DFT results

* InAlSeS2 (space group Cmc21): G₀W₀@r²SCAN electron energy at the onset of rapid impact ionization from G0W0 7 eV, calculated Eg (G0W0, as used in the ionization rates) 3.23 eV, G0W0 onset energy for rapid impact ionization by hot holes 4.1 eV, G0W0 electron lifetime at 15 eV above the CBM 0.67 fs
* chalcopyrite zinc tin phosphide (space group I-42d): G₀W₀@r²SCAN electron energy at the onset of rapid impact ionization from G0W0 5.14 eV, calculated Eg (G0W0, as used in the ionization rates) 1.72 eV, G0W0 onset energy for rapid impact ionization by hot holes 4.6 eV, G0W0 electron lifetime at 15 eV above the CBM 0.49 fs; vs experiment: band gap 1.45 eV (298 K)